Q: What does MS0 give for a neutral vacant Sb site (Vac_Sb) (site 1 of 5) in monoclinic Bi5Sb7 in Cm, #8 (36-site supercell, μ_Bi at the Bi-rich limit) (remark: doubtful: it includes the strain energy of another functional's geometry)?
A: The defect formation energy is 1.37 eV.

Q: What does DFT-HSE06 give for Si substituting for Co (12-fold site) in Co4N in Pm-3m (1 in 28)?
A: The net spin moment of the cell is 47.4 μB and the largest spin moment on one atom is 2.264 μB.

Q: What does DFT-HSE06 give for a P dopant on an As site (P_As) in triclinic Al2As2Cs2O9 in P-1, #2 (substituted fraction x = 1/8)?
A: The lattice constant a is 5.057 Å, the lattice constant b is 7.276 Å, the lattice constant c is 8.340 Å, the mean distance from the doped site to its 4 nearest neighbours is 1.539 Å and the change in volume per atom is -0.695 %.

Q: What does DFT-PBEsol give for In substituting for Ir in W6IrCo in Pm-3 (1 in 4)?
A: The substitution energy is 2.02 eV.

Task: estimate the HSE12 result for Fe substituting for Si in orthorhombic ZnSiN2 in Pna21 (12.5% Fe).
Answer: calculated widest gap near the Fermi level 2.364 eV, calculated gap between filled and empty levels 1.311 eV, net spin moment of the cell 4 μB and largest spin moment on one atom 3.527 μB

Task: estimate the DFT-r2SCAN result for a Ta dopant on a W site (Ta_W) (10-fold site) in monoclinic Al4W in Cm, #8 (substituted fraction x = 1/6).
Answer: density of states within about 0.4 eV of the Fermi level 0.296 states/eV per atom

Task: estimate the DFT-PBEsol result for rhombohedral AuBi2Sb(10-10) surface in R-3m, #166 (t_film = 7.4 Å).
Answer: work function 4.20 eV

Q: What does vdW-DF2 give for a neutral vacant As site (Vac_As) (next to 4 Al) in trigonal Al3As2InP2 in P3m1, #156 (relative to the pure elements, supercell of 32 atoms)?
A: The defect formation energy is 3.71 eV.

Q: What does DFT-PBEsol give for Ni3Co in P63/mmc?
A: The transverse speed of sound in a polycrystal is 3.132 km/s and the elastic Debye temperature is 478.6 K.

Task: estimate the DFT (LDA) result for the (010) surface of Zr2PtGe in P21/m (7.8 Å film) (remark: doubtful: it includes the strain energy of another functional's geometry).
Answer: surface energy 2.09 J/m²

Task: estimate the DFT-r2SCAN result for monoclinic BiSbTa10 in C2/m, #12.
Answer: calculated band gap 0.00 eV

Q: What does MACE-MPA-0+D3(BJ) (machine-learned potential) give for trigonal ordered HfSe0.5Te1.5 in P-3m1, #164?
A: The volume is 28.1 Å³ per atom.